{"formula": "CCC* → C2* + C* on Al/Ru-terminated RuAl(110)", "xc": "rev-vdW-DF2", "d(C–C) at the saddle point for the bond being cleaved [angstrom]": 1.98, "transition-state imaginary-mode wavenumber with immobile slab atoms, sign dropped [cm⁻¹]": 406, "net charge on the adsorbate at the saddle point (Bader partitioning) [e]": -1.94, "ZPE correction to the forward barrier [eV]": -0.05}
{"formula": "4H-silicon carbide", "case": "complex formed by a substitutional Ge impurity at the Si site and a C vacancy, 4H polytype, charge -2, on the C site with 4 Si at 1.89 Å and the Si site with 4 C at 1.89 to 1.90 Å, atom: Ge with 3 C at 2.00 to 2.04 Å and 1 Si at 2.55 Å, part of the defect", "xc": "r²SCAN ΔSCF", "remark": "such values missed their lab check", "Ge 2p core-level binding energy shift relative to substitutional Ge on the Si site in charge state 0 [eV]": -1.78, "initial-state term of ΔEB(Ge 2p) (reference: Ge on the Si site, defect charge 0) [eV]": -1.52, "final-state component of the Ge 2p CLS (vs. Ge_Si with q = 0) [eV]": -0.26}
{"formula": "the reaction WOCl4(g) + 2 Zn(C2H5)2(g) → W(s) + 2 ZnCl2(g) + 3/2 C2H4(g) + 2 C2H6(g) + CO(g) + H2(g)", "xc": "optB88-vdW//rev-vdW-DF2", "remark": "this method missed its lab check, putting depositions too far uphill", "ZPE-uncorrected reaction energy (electronic energies only) [eV]": 0.08, "Gibbs free energy change at 200 °C for gaseous reactants and products each at 1 bar [eV]": -3.00, "Gibbs free energy change at 300 °C for gaseous reactants and products each at 1 bar [eV]": -3.57, "Gibbs free energy change at 400 °C for gaseous reactants and products each at 1 bar [eV]": -4.13}
{"formula": "zinc-blende aluminum arsenide", "sg": "No. 216", "case": "complex formed by a substitutional Be impurity at the Al site and an As vacancy, charge 0, C3v symmetry, local vibrational mode: the highest of 2, 2-fold degenerate", "xc": "RPBE at r²SCAN's lattice", "harmonic vibrational frequency (64-site supercell, single k-point) [cm⁻¹]": 579}
{"formula": "monoclinic hafnium oxide", "sg": "No. 14", "case": "complex formed by a substitutional Lu impurity at the Hf site and a substitutional Ti impurity at the Hf site, charge -1, atom: O with 1 Ti at 1.83 Å, 1 Hf at 2.15 Å and 1 Lu at 2.21 Å, 1.8 Å from the defect", "xc": "r²SCAN ΔSCF", "remark": "such values missed their lab check", "ΔEB(O 1s) relative to the same site in the perfect lattice [eV]": -0.19, "O 1s core-level binding energy shift relative to the average over O sites in the perfect crystal [eV]": -0.43, "initial-state O 1s binding-energy shift with respect to the corresponding site in the pristine crystal [eV]": 0.12, "screening contribution to the O 1s binding-energy shift with respect to the corresponding site in the pristine crystal [eV]": -0.31}
{"formula": "Ga-Zn-O in the amorphous phase (Ga:Zn at. ratio 1:1)", "case": "O atom (neighbours Ga at 1.87 Å (which has 4 O), Ga at 1.88 Å (4 O), Ga at 2.03 Å (3 O); 2.61 Å from the defect) at an O vacancy holding one H (charge -1; as H on metal; the missing O was bonded to 2 Ga and 1 Zn; nearest metals Ga at 1.7 Å, Ga at 2.0 Å, Zn at 2.2 Å, Ga at 3.6 Å and Ga at 3.6 Å)", "xc": "HSE06 ΔSCF on r²SCAN geometries", "remark": "not checked against measurements; a learned potential made the glass; metals trap two of the electrons; without the cell's charged background, about 0.2 eV higher per unit of positive charge", "O 1s XPS binding energy shift vs. the mean over O atoms in the defect-free film [eV]": -0.14}
{"formula": "In2O3 (Ia-3) with F on 1.04% of the O sites (4.8×10²⁰ cm⁻³)", "case": "periodic array of neutral dopants, at the undoped r2SCAN lattice", "xc": "r²SCAN", "remark": "the same calculation in HSE06 missed its lab check", "spin-orbit correction to the optical effective mass m*_opt in a rigid-band model of the pristine host at equal electron density [%]": 0.0}
{"formula": "Bi at the Σ11 (332)[1-10] symmetric tilt grain boundary in bcc Mo", "case": "one segregated atom for every 0.93 nm² of boundary", "xc": "r²SCAN", "remark": "not checked against measurements", "FS segregation energy with the solute staying at the site exposed by cleavage, substitutional site in bulk Mo as zero (negative = bound) [eV]": -3.62}